DFT results

We ran r²SCAN+rVV10 on Ta₂N(11-2-1) (P-31m) deposited on Ti₃InN(110) (Pm-3m) and found that its work of separation per unit area is 4.43 J/m², its shortest interatomic distance across the interface is 2.07 Å and its ΔΦ (Ta₂N relative to Ti₃InN) is 0.794 eV. We ran r²SCAN+rVV10 on LaPt₂(110) (Fd-3m) deposited on Au(111) (Fm-3m) and found that its work of separation per unit area is 2.52 J/m², its shortest interatomic distance across the interface is 2.60 Å and its ΔΦ (LaPt₂ relative to Au) is -2.13 eV. When Ta₅N₆(0001) (P6₃/mcm) deposited on AlSb(111)A (F-43m), fit 2 is calculated with r²SCAN+rVV10 (remark: this method failed a lab check: work of separation), the work of separation per unit area is 1.78 J/m². We ran r²SCAN+rVV10 on Au(111) (Fm-3m) deposited on AgCuS(001) (Cmcm) (remark: this method failed a lab check: work of separation) and found that its work of separation per unit area is 1.77 J/m². We ran r²SCAN+rVV10 on PtIn₂(110) (Fm-3m) deposited on TiSi(210) (Pnma), fit 4 and found that its work of separation per unit area is 2.01 J/m², its shortest interatomic distance across the interface is 2.32 Å and its ΔΦ (PtIn₂ relative to TiSi) is 0.00169 eV. When Pm-3m YPd3(100) on Pm-3m ScPd3(100), fit 2 is calculated with r²SCAN+rVV10, the work of separation per unit area is 4.23 J/m², the shortest interatomic distance across the interface is 2.78 Å and the ΔΦ (YPd₃ relative to ScPd₃) is 0.743 eV. We ran r²SCAN+rVV10 on CuCl(110) (F-43m) deposited on ZrO₂(110) (Fm-3m), fit 2 and found that its work of separation per unit area is 0.652 J/m², its shortest interatomic distance across the interface is 1.94 Å and its interface dipole potential step ΔV is 1.73 eV. When RbF(100) (Fm-3m) deposited on BaTiO₃(11-20) (R3m) is calculated with r²SCAN+rVV10, the work of separation per unit area is 0.394 J/m², the shortest interatomic distance across the interface is 2.59 Å and the interface dipole potential step ΔV is -1.95 eV.